First-principles data

At the HSE06 ΔSCF on r2SCAN+rVV10 geometries level, a C atom (in C3H7Cl2Si; bonded to 2 H and 2 C) of the adsorbed product of the step O-H* + Si(nPr)Cl3 → O-Si(nPr)Cl2* + HCl on (101) surface of α-cristobalite SiO<sub>2</sub> with a single-silanol density of 4.9 nm⁻² (surface coverage 0.61 nm⁻²) (remark: not checked against measurements; the product may have lower forms) shows a core-level C 1s binding-energy shift (relative to C bonded to 2 H and 2 C in gaseous Si(nPr)Cl3) of -0.60 eV.
According to RPBE ΔSCF on r2SCAN+rVV10 geometries, a C atom (bonded to O and 2 C, and to Co of the surface; one of 2 alike) of intact adsorbed acetylacetone (enol) on Co(0001) (clean surface) (surface coverage 1.19 nm⁻²) (remark: not checked against measurements) has a core-level C 1s binding-energy shift (relative to C bonded to O and 2 C in gaseous Hacac, 1.31, 1.38 and 1.49 Å from its heavy neighbours, after adding the adsorbate-free surface's work function) of -2.47 eV.
At the PBEsol ΔSCF on r2SCAN geometries level, a vacancy–hydrogen defect pair (Va<sub>Si</sub>–H<sub>i</sub>) in 4H-SiC (4H polytype, charge -3, on the Si site with 4 C at 1.88 to 1.89 Å, atom: C with 3 Si at 1.77 to 1.78 Å, 2.1 Å from the defect) (remark: such values missed their lab check) shows a C 1s core-level shift relative to the same site in the perfect crystal of -2.82 eV and a C 1s BE shift referenced to the mean over C sites in the pristine host of -2.84 eV.
At the RPBE ΔSCF on r2SCAN+rVV10 geometries level, a C atom (bonded to 3 H and C) of intact adsorbed BuSH on pristine (001) facet of C54-type TiSi<sub>2</sub> (surface coverage 0.64 nm⁻²) (remark: not checked against measurements; the thin slab distorts; the surface is metastable, as it has a lower form) shows a core-level C 1s binding-energy shift (relative to C bonded to 3 H and C in gaseous BuSH, after adding the adsorbate-free surface's work function) of -1.53 eV.
At the r2SCAN ΔSCF on r2SCAN+rVV10 geometries level, a C atom (bonded to 3 H and N; one of 6 alike) of intact adsorbed HfCp(NMe2)3 on amorphous InGaZnO<sub>4</sub> with 6.9 OH groups/nm² (surface coverage 0.86 nm⁻²) (remark: not checked against measurements; one small patch, and a learned potential made the glass; the surface is metastable, as it has a lower form) shows a C 1s core-level shift (CLS) from the C site with 3 H and one N as bonded neighbors in gas-phase Hf(C5H5)(NMe2)3 of -0.37 eV, an initial-state C 1s CLS (ref.: C bonded to 3 H and N in gas-phase HfCp(NMe2)3) of 0.50 eV and a final-state component of the C 1s CLS vs C bonded to 3 H and N in HfCp(NMe2)3(g) of -0.87 eV.
At the r2SCAN ΔSCF on r2SCAN+rVV10 geometries level, a C atom (in C8H10O2Ru; bonded to O and Ru, and to 3 W of the surface) of the adsorbed product of the step Ru(dmbd)(CO)3 → Ru(dmbd)(CO)2* + CO* (dmbd = 2,3-dimethylbutadiene) on W(110) (clean surface) (surface coverage 0.88 nm⁻²) (remark: not checked against measurements; the product may have lower forms) shows a C 1s core-level shift (work function of the adsorbate-free surface added) with respect to C bound to O and Ru in gaseous Ru(dmbd)(CO)<sub>3</sub> of -3.57 eV, an initial-state part of the C 1s shift (relative to C bonded to O and Ru in gaseous Ru(dmbd)(CO)3, after adding the adsorbate-free surface's work function) of -0.15 eV and a final-state (screening) part of the C 1s shift (relative to C bonded to O and Ru in gaseous Ru(dmbd)(CO)3, after adding the adsorbate-free surface's work function) of -3.42 eV.
At the r2SCAN ΔSCF on r2SCAN+rVV10 geometries level, a C atom (in C7H6O; bonded to H and 2 C; one of 5 alike) of reacted benzaldehyde (inserted into a surface Si-Si bond) on Cl-terminated Si(100)-(2×1) (one Cl per dimer atom) (surface coverage 0.85 nm⁻²) (remark: not checked against measurements; other products may be lower) shows a core-level C 1s binding-energy shift (relative to C bonded to H and 2 C in gaseous benzaldehyde, 1.38 and 1.39 Å from its heavy neighbours) of -1.32 eV, an initial-state part of the C 1s shift (relative to C bonded to H and 2 C in gaseous benzaldehyde, 1.38 and 1.39 Å from its heavy neighbours) of -0.03 eV and a final-state (screening) part of the C 1s shift (relative to C bonded to H and 2 C in gaseous benzaldehyde, 1.38 and 1.39 Å from its heavy neighbours) of -1.29 eV.
At the PBEsol ΔSCF on r2SCAN+rVV10 geometries level, a C atom (bonded to H, C and S; one of 2 alike) of intact adsorbed thiophene on Mo(110)-(2×1) with 0.5 ML of O in threefold hollow sites (surface coverage 0.89 nm⁻²) (remark: not checked against measurements) shows a core-level C 1s binding-energy shift (relative to C bonded to H, C and S in gaseous thiophene, after adding the adsorbate-free surface's work function) of -1.15 eV.
At the PBEsol ΔSCF on r2SCAN+rVV10 geometries level, a C atom (in C7H11HfN; bonded to 3 H and N; one of 2 alike) of the adsorbed product of the step O-H* + O-Hf(C5H5)(NMe2)2* → (O)2Hf(C5H5)(NMe2)* + HNMe2 (earlier: HfCp(NMe2)3 binds at O-H and loses NMe2 as HNMe2) on hydroxylated monoclinic HfO2(-111), with 2.3 terminal OH and 2.3 bridging OH per nm² (coverage 0.76 per nm²) (remark: not checked against measurements; the product may have lower forms) shows a C 1s core-level shift (CLS) from the C site with 3 H and one N as bonded neighbors in gas-phase Hf(C5H5)(NMe2)3 of -0.42 eV.
According to PBEsol ΔSCF on r2SCAN+rVV10 geometries, a C atom (bonded to 2 N, and to 3 Ru of the surface) of intact adsorbed 1,3-dimethylimidazol-2-ylidene on Ru(0001) (clean surface) (surface coverage 0.99 nm⁻²) (remark: not checked against measurements) has a core-level C 1s binding-energy shift (relative to C bonded to 2 N in gaseous IMe, after adding the adsorbate-free surface's work function) of 0.45 eV.
At the RPBE ΔSCF on r2SCAN+rVV10 geometries level, a C atom (in CH3; bonded to 3 H, and to 2 Ir of the surface) of reacted BMe3 (split into C2H6B (on Ir) and CH3 (on Ir)) on Ir(111) (clean surface) (surface coverage 0.98 nm⁻²) (remark: not checked against measurements; other products may be lower) shows a core-level C 1s binding-energy shift (relative to C bonded to 3 H and B in gaseous BMe3, after adding the adsorbate-free surface's work function) of -0.48 eV.
At the HSE06 ΔSCF on r2SCAN+rVV10 geometries level, a C atom (in C5HF6O2, which has no bond to the surface; bonded to H and 2 C) of reacted hexafluoroacetylacetone (enol) (split into C5HF6O2 (with no bond to the surface) and H (on O)) on hydroxylated α-Al<sub>2</sub>O<sub>3</sub>(0001) surface with 15.3 bridging OH groups per nm² (surface coverage 0.73 nm⁻²) (remark: not checked against measurements; other products may be lower) shows a C 1s XPS chemical shift with respect to gaseous hfacH (C bonded to H and 2 C) of -2.90 eV.
At the r2SCAN ΔSCF on r2SCAN+rVV10 geometries level, a C atom (bonded to 2 O and C) of intact adsorbed tBuCOOH on Cu(111) (clean surface) (surface coverage 1.14 nm⁻²) (remark: not checked against measurements) shows a core-level C 1s binding-energy shift (relative to C bonded to 2 O and C in gaseous tBuCOOH, after adding the adsorbate-free surface's work function) of -2.16 eV, an initial-state part of the C 1s shift (relative to C bonded to 2 O and C in gaseous tBuCOOH, after adding the adsorbate-free surface's work function) of 1.52 eV and a final-state (screening) part of the C 1s shift (relative to C bonded to 2 O and C in gaseous tBuCOOH, after adding the adsorbate-free surface's work function) of -3.68 eV.
At the RPBE ΔSCF on r2SCAN+rVV10 geometries level, a C atom (bonded to 3 H and O) of intact adsorbed MeOH on bare Ta(110) (coverage 0.81 per nm²) (remark: not checked against measurements; at best metastable, as a reacted form is lower) shows a core-level C 1s binding-energy shift (relative to C bonded to 3 H and O in gaseous MeOH, after adding the adsorbate-free surface's work function) of -1.36 eV.
At the PBEsol ΔSCF on r2SCAN+rVV10 geometries level, a C atom (in C4H10AlO; bonded to 3 H and Al) of the adsorbed product of the step N-H* + AlMe2(OiPr) → N-AlMe(OiPr)* + CH4 on β-Si<sub>3</sub>N<sub>4</sub>(0001) surface with 6.0 NH<sub>2</sub> and 6.0 NH groups per nm² (surface coverage 0.67 nm⁻²) (remark: not checked against measurements; the product may have lower forms) shows a C 1s BE shift from the gas-phase DMAI value for C with bonds to 3 H and Al of -2.14 eV.
According to r2SCAN ΔSCF on HSE06 geometries, a C atom (bonded to 4 Si at 1.87 to 1.92 Å; 0.7 Å into the 4H-SiC from the interface at the C face (000-1) of 4H-SiC) in a stack of SiO<sub>2</sub>/4H-SiC (polar faces, model 4) (remark: atoms' shifts narrowly missed their lab check; one small model of the interface) has a C 1s core-level shift with respect to the mean binding energy in the 4H-SiC interior of 0.39 eV.
According to r2SCAN ΔSCF on r2SCAN+rVV10 geometries, a C atom (bonded to 3 H and N; C-N 1.45 Å; one of 7 alike) of intact adsorbed Hf(NMe2)4 on bare m-ZrO<sub>2</sub>(-111) surface (surface coverage 0.75 nm⁻²) (remark: not checked against measurements) has a C 1s BE shift from C attached to 3 H and one N in TDMAHf vapor of -0.50 eV, an initial-state contribution to the C 1s core-level shift relative to C bonded to 3 H and N in gas-phase Hf(NMe2)4 of 0.44 eV and a final-state contribution to the C 1s binding energy shift relative to C bonded to 3 H and N in gas-phase Hf(NMe2)4 of -0.94 eV.
According to RPBE ΔSCF on r2SCAN+rVV10 geometries, a C atom (in C2H6Al; bonded to 3 H and Al) of reacted AlMe2Cl (split into C2H6Al (on Ru) and Cl (on Al and Ru)) on pristine RuAl (110) facet (surface coverage 1.00 nm⁻²) (remark: not checked against measurements; other products may be lower) has a C 1s binding energy plus the adsorbate-free surface's work function, minus the 1s binding energy of C bonded to 3 H and Al in gaseous AlMe2Cl of -1.89 eV.
At the PBEsol ΔSCF on r2SCAN+rVV10 geometries level, a C atom (in C4H10AlO; bonded to 3 H and C; one of 2 alike) of reacted AlMe2(OiPr) (split into C4H10AlO (on Rh) and CH3 (on Rh)) on bare Rh(111) (coverage 1.01 per nm²) (remark: not checked against measurements; other products may be lower) shows a core-level C 1s binding-energy shift (relative to C bonded to 3 H and C in gaseous AlMe2(OiPr), after adding the adsorbate-free surface's work function) of -0.83 eV.
According to PBEsol ΔSCF on r2SCAN+rVV10 geometries, a C atom (bonded to 3 H and C) of intact adsorbed EtOH on bare TiN(100) (coverage 0.86 per nm²) (remark: not checked against measurements; the hole is probably overscreened in this small cell) has a core-level C 1s binding-energy shift (relative to C bonded to 3 H and C in gaseous EtOH, after adding the adsorbate-free surface's work function) of -1.58 eV.
At the r2SCAN ΔSCF on r2SCAN+rVV10 geometries level, a C atom (bonded to 2 H, N and C; one of 2 alike) of intact adsorbed SiH3(NEt2) on bare NiAl(110) (coverage 1.08 per nm²) (remark: not checked against measurements; the hole is probably overscreened in this small cell) shows a core-level C 1s binding-energy shift (relative to C bonded to 2 H, N and C in gaseous SiH3(NEt2), after adding the adsorbate-free surface's work function) of -0.69 eV and a final-state (screening) part of the C 1s shift (relative to C bonded to 2 H, N and C in gaseous SiH3(NEt2), after adding the adsorbate-free surface's work function) of -2.07 eV.
According to RPBE ΔSCF on r2SCAN+rVV10 geometries, a C atom (in C8H13Pt; bonded to 3 H and C) of reacted Pt(MeCp)Me3 (split into C8H13Pt (on Si) and CH3 (on Si)) on clean NiSi(010) surface (indexed in Pnma with b as the shortest axis) (surface coverage 0.89 nm⁻²) (remark: not checked against measurements; the thin slab distorts; the surface is metastable, as it has a lower form; other products may be lower; the hole is probably overscreened in this small cell; a charge-transfer final state, so the main line may lie higher) has a core-level C 1s binding-energy shift (relative to C bonded to 3 H and C in gaseous Pt(MeCp)Me3, after adding the adsorbate-free surface's work function) of -0.33 eV.